formula	space group	case	functional	formation energy per atom [eV per atom]	experiment
CuCr2O4	I41/amd	-	r²SCAN	-1.95	formation enthalpy -1293.3 kJ/mol, or -1.9149 eV/atom (tetragonal, 298 K)
BaPdF6	R-3	-	r²SCAN	-2.62	-
RbCuPd2S4	C2/m	-	r²SCAN	-0.57	-
V3Re2Os2Al	R-3m	-	r²SCAN	-0.49	-
Tl2MnSe2	C2/m	-	r2SCAN+rVV10	-0.61	-
KNaSO4	P3m1	-	r²SCAN	-2.00	-
TiS2	P21/m	-	GGA-PBE	-1.19	TiS2 (hexagonal, P-3m1): formation enthalpy -407.1 kJ/mol (298 K)
spinel ZnFe2O4	Fd-3m	-	r2SCAN+U	-1.71	formation enthalpy -1188.1 kJ/mol (franklinite, 298.15 K)
Rb3BO3	P63/m	-	GGA-PBE	-1.84	-
Ni2TiO4	Fd-3m	-	r2SCAN+U	-2.12	-
Cs3FeCl4F2	P4/mmm	-	r2SCAN+U+rVV10	-2.21	-
Ti2C	P-3m1	-	r²SCAN	-0.70	-
La2PI2	P-3m1	-	r2SCAN+rVV10	-1.83	-
Mg2PbP2	P-3m1	-	r2SCAN+rVV10	-0.53	-
La2NiReO6	R-3	-	r2SCAN+U+rVV10	-2.69	-
K2HgO2	I4/mmm	-	GGA-PBE	-1.09	-
Ba3TiS5	I4/mcm	-	r²SCAN	-2.20	-
Mg2CrRuO6	R3	-	r²SCAN	-2.20	-
Sc3SbTe3	P21/m	-	r²SCAN	-1.32	-
Ba2Cu2NiS4	Fddd	-	r2SCAN+rVV10	-1.01	-
Ce3O5F2	R-3m	non-spin-polarized	r²SCAN	-3.76	-
Li2SrAs2	I4/mmm	-	HSEsol	-0.97	-
CoCuAl6	Pmc21	-	r²SCAN	-0.23	-
Rb2NaFe3O6	I212121	-	r²SCAN	-1.75	-